First-principles data

DD-PBE0 on HSE06 geometries run on monoclinic HfO2 (P21/c), carbon–niobium defect pair (CO–NbHf), charge 0, spin 1/2, on the O site with 4 Hf at a mean 2.20 Å, about C1 symmetry, nucleus: Nb with 6 O at 1.95 to 2.30 Å and 1 C at 2.00 Å, part of the defect, 2.0 Å from the atom with the most spin (remark: transition-metal guests' couplings missed their lab check; this charge is never the stable one) finished: ⁹³Nb Fermi contact hyperfine coupling a_iso = -35.3 MHz, axial part (A∥ − A_iso)/2 of the niobium-93 hyperfine tensor = 5.81 MHz
DD-PBE0 on HSE06 geometries run on monoclinic ZrO2, chlorine–niobium defect pair (ClO–NbZr), charge -1, spin 1/2, on the O site with 3 Zr at a mean 2.09 Å, about C1 symmetry, nucleus: Nb with 6 O at 2.12 to 2.34 Å and 1 Cl at 2.39 Å, part of the defect and with the most spin (remark: transition-metal guests' couplings missed their lab check; much of the isotropic part may be the PAW potential's error; the PAW potential put a test molecule's isotropic part far off; the orbital term is left out, and may be large) finished: ⁹³Nb Fermi contact hyperfine coupling a_iso = -285 MHz